DFT results

Li2H (space group R-3m) by anisotropic Eliashberg theory in PBEsol → Tc (aniso. Eliashberg) 2.2 K
La3PbH (space group Pm-3m) by anisotropic Eliashberg theory in PBEsol → Tc (aniso. Eliashberg) 13.1 K
ZrRuBi (space group F-43m) by anisotropic Eliashberg theory in PBEsol → Tc (aniso. Eliashberg) 5.0 K
La2Te (space group I4/mmm) by anisotropic Eliashberg theory in PBEsol → Tc (aniso. Eliashberg) 3.1 K
ZrTi2O (space group Cmmm) by anisotropic Eliashberg theory in PBEsol → Tc (aniso. Eliashberg) 0.2 K
Th2Tl (space group I4/mcm) by anisotropic Eliashberg theory in PBEsol → Tc (aniso. Eliashberg) 0.5 K
Zr6MoBi2 (space group P-62m) by anisotropic Eliashberg theory in PBEsol → Tc (aniso. Eliashberg) 1.3 K
PdCdSb (space group F-43m) by anisotropic Eliashberg theory in PBEsol → Tc (aniso. Eliashberg) 0.0 K
Li2TiZn3 (space group P4/mmm) by anisotropic Eliashberg theory in PBEsol → Tc (aniso. Eliashberg) 0.7 K
LaAuSi (space group I41md) by anisotropic Eliashberg theory in PBEsol → Tc (aniso. Eliashberg) 3.9 K
MoRu2Be (space group Fm-3m) by anisotropic Eliashberg theory in PBEsol → Tc (aniso. Eliashberg) 0.0 K
Zr2TiTaP2 (space group Immm) by anisotropic Eliashberg theory in PBEsol → Tc (aniso. Eliashberg) 0.3 K
SrPtSb (space group P-6m2) by anisotropic Eliashberg theory in PBEsol → Tc (aniso. Eliashberg) 1.1 K
La6YTh (space group Fm-3m) by anisotropic Eliashberg theory in PBEsol → Tc (aniso. Eliashberg) 10.8 K
LiRh6SiP3 (space group P-6m2) by anisotropic Eliashberg theory in PBEsol → Tc (aniso. Eliashberg) 0.7 K
ScMoC2 (space group R-3m) by anisotropic Eliashberg theory in PBEsol → Tc (aniso. Eliashberg) 14.8 K